Simulation summary

Q: What does r²SCAN give for (10-10) cleavage with C occupying interstitial sites on the fracture plane in TaN (P-6m2) (WC-type structure, 2.95 C per nm² or 1 per 4 primitive cells of the plane, neutral cell, cut between atomic planes 1.70 Å apart, with N outermost on one side and Ta on the other) (remark: r2SCAN probably overstates the clean faces' magnetism)?
A: The max. atomic magnetic moment (rigid opening displacement δ = 0.9 Å) is 0.21 μ_B, the max. atomic magnetic moment (rigid opening displacement δ = 1.4 Å) is 0.47 μ_B, the max. atomic magnetic moment (rigid opening displacement δ = 2.2 Å) is 0.49 μ_B and the largest magnetic moment on any atom after complete rigid separation is 0.46 μ_B.

Task: estimate the RPBE on rescaled PBEsol geometries result for a free-standing 1.4 nm thick (111) film of Ni (Fm-3m) (7 atomic layers).
Answer: highest atom-resolved magnetic moment 0.70 μ_B, minimum local magnetic moment (negative if antiparallel to the largest) 0.65 μ_B and Σμ_i over all atoms in the 7-atom cell 4.77 μ_B

Task: estimate the PBEsol on rescaled r²SCAN geometries result for an isolated [110] nanowire with a diameter of 0.6 nm, made of TaC (Fm-3m) (8 atoms per repeat, as Ta4C4).
Answer: highest atom-resolved magnetic moment 0.27 μ_B, minimum local magnetic moment (negative if antiparallel to the largest) -0.27 μ_B and Σμ_i over all atoms in the 8-atom cell 0.00 μ_B

Q: What does r²SCAN give for a free-standing 0.44 nm diameter [10-10] nanowire of Ta2N (P-3m1) (6 atoms per repeat, as Ta4N2) (remark: magnetic here, unlike the bulk, perhaps spuriously; functionals differ widely on its moments)?
A: The highest atom-resolved magnetic moment is 0.17 μ_B, the minimum local magnetic moment (negative if antiparallel to the largest) is 0.04 μ_B and the Σμ_i over all atoms in the 6-atom cell is 0.76 μ_B.